DFT results

When the Ru(i) defect in α-alumina [R-3c, #167] (most stable geometry for each charge state) is calculated with HSE (remark: not checked against measurements), the E(+2/+1) - E_VBM is 5.38 eV, the linear pressure coefficient of ε(+2/+1) − E_VBM is 4 meV/GPa and the pressure coefficient of the energy separation from the (+2/+1) level up to the CBM is 47 meV/GPa.

We ran HSE on a substitutional nitrogen impurity (N_O) in amorphous In-Ga-Zn-O of composition In:Ga:Zn = 3:1:2 (at the oxygen site with four indium nearest neighbours at 2.08, 2.16, 2.20 and 2.28 Å prior to defect formation) (remark: a learned potential made the glass; not checked against measurements, and a related check on crystals missed; a single hole may be bound too weakly; one site in one model) and found that its effective U of the defect is -0.01 eV.

We ran ωB97M-V//ωB97X-D3(BJ) on the gas-phase electron-impact dissociative ionization e + WSCl → WCl⁺ + S + 2e (remark: not checked against measurements) and found that its 0 K thermochemical threshold energy is 13.36 eV.

When a C atom (in a molecule with no bond to the surface; bonded to H, C and N; 1.4 Å below the adsorbate-free surface's top heavy atom) of intact adsorbed imidazole on amorphous SiO2 with 4.1 Si-CH3 per nm² (coverage 0.69 per nm²) is calculated with r2SCAN ΔSCF on r2SCAN+rVV10 geometries (remark: its lab check passed, but had no case like this; one small patch, and a learned potential made the glass), the C 1s BE (vs. E_vac of the adsorbate-free surface, one-point calibration to experiment) is 289.87 eV.

We ran ωB97M-V without VV10//ωB97X-D3(BJ) on gaseous Rh(NH2)(OAc)2 (name: bis(acetato)(amido)rhodium) (remark: not checked against measurements) and found that its α_iso (static, electronic) is 16.5 Å³.

We ran r2SCAN-D4//ωB97X-D3(BJ) on the EI fragmentation LuBr + e⁻ → Br⁺ + Lu + 2e⁻ in the gas phase (remark: not checked against measurements; includes a large, rough spin-orbit shift; an atom's spin-orbit lowering may be too small) and found that its 0 K thermochemical threshold energy is 16.60 eV.

We ran GGA-PBEsol on a 180° ferroelectric domain wall lying in the (10-10) plane of wurtzite AlN (m-plane IDB*, -2% basal-plane biaxial strain) (remark: not checked against measurements) and found that its E_DW is 277.8 mJ/m², its energy barrier for domain-wall motion by one step, per unit area is 613.9 mJ/m² and its polarisation change across the domain wall is 287.4 μC/cm2.

We ran rev-vdW-DF2//r2SCAN+rVV10 on the reaction MoF6 → MoF5* + F* (dissociative adsorption) on bare Co(0001) surface (0.84 nm² slab cell) (remark: r2SCAN+rVV10 missed its lab check on barriers; a higher saddle may lie on the way; the saddle covers only a later part of the step) and found that its barrier height with respect to the start of the path is -0.09 eV, its TS energy vs. separated reactants is -1.00 eV, its reverse reaction barrier is 0.28 eV and its E_a,overall (largest energy increase from any state to a later one) is 0.30 eV.

When the Mo((CH3)3CN)2Cl2/purge/CH3OH/purge sequence for thermal ALD of Mo on Mo(110) (doses: 10 Pa for 2 s then 100 Pa for 10 s, with 5 s purges) is calculated with a mean-field microkinetic model on optB88-vdW//rev-vdW-DF2 (worse than guessing on published processes) (remark: this model missed its lab check; the model has no sink for the precursor's carbon, so any that stays limits growth; no growth of Mo, with solid C favoured; that may be false, as this functional puts deposition too far uphill), the net Mo growth per cycle at 100 °C is 0.00 atoms/nm², the net Mo growth per cycle at 200 °C is 0.00 atoms/nm², the net Mo growth per cycle at 300 °C is 0.00 atoms/nm² and the net Mo growth per cycle at 400 °C is 0.00 atoms/nm².

We ran a collision-limit estimate on PBE0-D3(BJ) on the gas-phase reaction Os(CO)4 → Os(CO)3 + CO (remark: not checked against measurements) and found that its log₁₀ of the upper-bound high-pressure-limit rate coefficient in s⁻¹ at 200 °C is -4.3, its log₁₀ of the upper-bound high-pressure-limit rate coefficient in s⁻¹ at 300 °C is -0.3 and its log₁₀ of the upper-bound high-pressure-limit rate coefficient in s⁻¹ at 400 °C is 2.5.

We ran r2SCAN+rVV10//rev-vdW-DF2 on nickel dioxide (NiO2) [R-3m, #166] (remark: not checked against measurements) and found that its ΔH_f is -0.91 eV/atom.

We ran harmonic transition-state theory on RPBE//rev-vdW-DF2 on the reaction I2* → 2 I* on Si-terminated NiSi2(111) (remark: no saddle was found on the path) and found that its log10 of the site-normalized backward rate constant in s⁻¹ at unit coverages, 300 °C is -1.6 and its log10 of the fraction of gas-phase collisions with the surface that lead to reaction at 300 °C is 0.0.

We ran r2SCAN-D4//PBE0-D3(BJ) on the gas-phase reaction Al(iPr-amd)(CH3)2 → Al(iPr-amd) + C2H6 (iPr-amd: N,N'-diisopropylacetamidinate) (remark: not checked against measurements) and found that its molar enthalpy of reaction at 298 K is 207.4 kJ mol⁻¹.

We ran GGA-PBEsol on a perovskite cell of 8 CaTiO3 units with co-substitution of 2 Ca by La and 2 Ti by Ga (one quasi-random atomic arrangement, vanishing stress tensor, symmetry Pm, pseudo-cubic axes a, b, c from shortest to longest) (remark: the same calculation in r2SCAN+rVV10 missed its lab check; the perovskite cell's tilts and polarity may come from its cation order; the cell is polar, so this may be a frozen ferroelectric's response) and found that its soft TO mode frequency for E ∥ a is 45 cm⁻¹, its polar soft-mode frequency ω_SM along b is 53 cm⁻¹, its soft-mode frequency along the c axis is 53 cm⁻¹, its fraction of the a-axis ionic permittivity due to the soft mode is 0.74, its ratio of the soft-mode dielectric strength to the ionic permittivity along b is 0.89 and its ratio of the soft-mode dielectric strength to the ionic permittivity along c is 0.18.

We ran B2GP-PLYP-D3(BJ)//ωB97X-D3(BJ) on the gas-phase dissociative electron attachment e⁻ + Ti(C5Me5)(OMe)3 → Ti(OMe)3⁻ + C5Me5 (remark: not checked against measurements) and found that its 0 K thermochemical threshold energy is 3.32 eV.

We ran r²SCAN on F/Al3Lu(111) (L1_2, 1 adatom/cell) (slab cell with in-plane area A = 120 Å^2) and found that its mean Al-F nearest-neighbour distance for bonds between added atoms and the substrate is 1.81 Å and its mean Lu-F nearest-neighbour distance for bonds between added atoms and the substrate is 2.20 Å.